{"formula": "orthorhombic Zn₃Al₂Sb₂Te₃", "sg": "Imm2, No. 44", "xc": "r2SCAN with spin-orbit coupling", "r²SCAN conduction-band-edge Rashba constant [eV Å]": 0.04, "valley splitting at the valence band maximum (r2SCAN) [meV]": 0.000}
{"formula": "trigonal bismuth selenide iodide", "sg": "P3m1, No. 156", "xc": "r2SCAN with spin-orbit coupling", "r²SCAN conduction-band-edge Rashba constant [eV Å]": 3.58, "fraction of the CBM spin texture along a single axis (r2SCAN) [%]": 50, "overall single-axis fraction of the CBM spin texture (r2SCAN) [%]": 50, "valley splitting at the valence band maximum (r2SCAN) [meV]": 0.000}
{"formula": "trigonal bismuth telluride iodide", "sg": "P3m1, No. 156", "xc": "r2SCAN with spin-orbit coupling", "r²SCAN conduction-band-edge Rashba constant [eV Å]": 2.73, "fraction of the CBM spin texture along a single axis (r2SCAN) [%]": 50, "overall single-axis fraction of the CBM spin texture (r2SCAN) [%]": 50, "valley splitting at the valence band maximum (r2SCAN) [meV]": 0.000}
{"formula": "monoclinic K₃BiBr₃Cl₃", "sg": "Pc, No. 7", "xc": "r2SCAN with spin-orbit coupling", "r²SCAN conduction-band-edge Rashba constant [eV Å]": 0.04, "valley splitting at the valence band maximum (r2SCAN) [meV]": 0.000}
{"formula": "monoclinic BiReO₄(TeO₃)", "sg": "P2₁, No. 4", "xc": "r2SCAN with spin-orbit coupling", "r²SCAN conduction-band-edge Rashba constant [eV Å]": 0.52, "fraction of the CBM spin texture along a single axis (r2SCAN) [%]": 100, "overall single-axis fraction of the CBM spin texture (r2SCAN) [%]": 100, "valley splitting at the valence band maximum (r2SCAN) [meV]": 0.000}
{"formula": "LiBaTaSe4", "sg": "I-4", "xc": "r2SCAN with spin-orbit coupling", "r²SCAN conduction-band-edge Rashba constant [eV Å]": 0.18, "fraction of the CBM spin texture along a single axis (r2SCAN) [%]": 50, "overall single-axis fraction of the CBM spin texture (r2SCAN) [%]": 50, "valley splitting at the valence band maximum (r2SCAN) [meV]": 0.000}
{"formula": "monoclinic Ag₂BiTeI₃", "sg": "Pm, No. 6", "xc": "r2SCAN with spin-orbit coupling", "r²SCAN conduction-band-edge Rashba constant [eV Å]": 1.49, "fraction of the CBM spin texture along a single axis (r2SCAN) [%]": 94, "overall single-axis fraction of the CBM spin texture (r2SCAN) [%]": 94, "valley splitting at the valence band maximum (r2SCAN) [meV]": 0.000}
{"formula": "rhombohedral KIO3", "sg": "R3m", "xc": "r2SCAN with spin-orbit coupling", "r²SCAN conduction-band-edge Rashba constant [eV Å]": 0.96, "valley splitting at the valence band maximum (r2SCAN) [meV]": 0.000}